Calculated properties

Calculations on tetragonal WPd₆Ga (No. 123) with r²SCAN yield an ε2^inter(0.5 eV) of 34, an ε2^inter(0.75 eV) of 33, an ε2^inter(1 eV) of 48, an ε2^inter(1.25 eV) of 50, an ε2^inter(1.5 eV) of 39 and an ε2^inter(2 eV) of 37.

With r2SCAN+rVV10, we obtain for LaIn2AlS6 (C2/c) an energy above the convex hull of 106 meV/atom, a cohesive energy of the solid of 4.42 eV/atom and a volumetric mass density of 3.91 g/cm^3.

With r2SCAN shifted to the HSE06 gap, we obtain for laurionite-type Pb(OH)Br a refractive index n along [100] at λ = 589 nm of 2.18, a b-axis refractive index at 589 nm of 2.23 and an index of refraction for c-polarized light (589 nm) of 2.27.

With r²SCAN, we obtain for monoclinic RbNdW₂O₈ (No. 15) a closest W–O contact distance of 1.77 angstrom, a closest Nd–O contact distance of 2.38 angstrom and a closest Rb–O contact distance of 2.92 angstrom.

Calculations on orthorhombic BaAgScTe₂Se (No. 63) with r2SCAN+rVV10 yield a ⟨V_Bader⟩(Ag) of 20.6 Å3, a ⟨V_Bader⟩(Ba) of 27.2 Å3, a ⟨V_Bader⟩(Sc) of 12.1 Å3, a ⟨V_Bader⟩(Te) of 40.1 Å3 and a ⟨V_Bader⟩(Se) of 30.4 Å3.

Calculations on tetragonal Ti₂Co₂Ga (No. 127) with r²SCAN yield an ε2^inter(0.5 eV) of 71, an ε2^inter(0.75 eV) of 44, an ε2^inter(1 eV) of 33, an ε2^inter(1.25 eV) of 28, an ε2^inter(1.5 eV) of 32 and an ε2^inter(2 eV) of 28.

With r²SCAN, we obtain for cubic RhIrGaAl (No. 216) a Rh 4d projected DOS at the Fermi level (states/eV per Rh atom) of 0.59, an Ir 5d projected DOS at the Fermi level (states/eV per Ir atom) of 0.42, a Ga 4s projected DOS at the Fermi level (states/eV per Ga atom) of 0.014, a Ga 4p projected DOS at the Fermi level (states/eV per Ga atom) of 0.13 and an Al 3p projected DOS at the Fermi level (states/eV per Al atom) of 0.12.

With r2SCAN+rVV10, we obtain for tetragonal SrCdBi₂ (No. 139) a N(EF) of 0.19 per eV per atom.

Calculations on orthorhombic La₂CoCu₃ (No. 25) with r²SCAN yield a La 5d projected DOS at the Fermi level (states/eV per La atom) of 0.94, a La 4f projected DOS at the Fermi level (states/eV per La atom) of 0.087, a Co 3d projected DOS at the Fermi level (states/eV per Co atom) of 0.48 and a Cu 3d projected DOS at the Fermi level (states/eV per Cu atom) of 0.075.

Calculations on tetragonal BaLaGe (No. 129) with r²SCAN yield a N(EF) of 0.38 per eV per atom.

With r²SCAN, we obtain for LaCrPuO6 (P-31c) an effective valence band density of states (300 K) of 1.1e+20 cm⁻³, a splitting between the top valence band and the next same-spin band of 0.00 eV and a separation of the valence-band edges of the two spin channels of 1.42 eV.

With r²SCAN, we obtain for L10 PdZn (P4/mmm) a formation energy per atom of -0.60 eV/atom.

Calculations on hexagonal MgNbB₄ (No. 191) with r²SCAN yield a principal component of the electric field gradient at the magnesium site of 0.25 ×10²¹ V/m², a η of the EFG at Mg of 0.00, a Mg quadrupolar coupling magnitude of 1.22 MHz, a highest zero-field quadrupole resonance frequency of the Mg nuclei of 0.367 MHz, a principal component of the electric field gradient at the niobium site of 3.61 ×10²¹ V/m² and a η of the EFG at Nb of 0.00.

With r2SCAN+rVV10, we obtain for monoclinic La₄PdPtI₂ (No. 10) an interband ε2 averaged over 800–2500 nm of 21.

With r2SCAN+rVV10, we obtain for tetragonal CoRuSe₂ (No. 115) a N(EF) of 0.36 per eV per atom.

With r²SCAN, we obtain for tetragonal Fe₂NbAl (No. 123) an absorption cross section per unit volume of a small sphere in water from 400 to 700 nm of 11 μm²/μm³ and an absorption cross section per unit volume of a small sphere in water from 700 to 1350 nm of 3.3 μm²/μm³.